Calculated properties

We ran PBEsol on willemite-II Si3N4 [I-43d] (at 15 GPa) and found that its enthalpy difference with respect to the P63/m structure is 7.110 meV atom⁻¹.
We ran PBE+D3(BJ) on Sn3N4 [Fd-3m] (at 20 GPa) (remark: doubtful: it includes the strain energy of another functional's geometry) and found that its enthalpy difference with respect to the P63/m structure is -525.2 meV atom⁻¹.
When Sn3Sb4 [#227] (external pressure of 3 GPa) is calculated with PBE (remark: doubtful: it includes the strain energy of another functional's geometry), the enthalpy difference with respect to the P63/m structure is 184.1 meV atom⁻¹.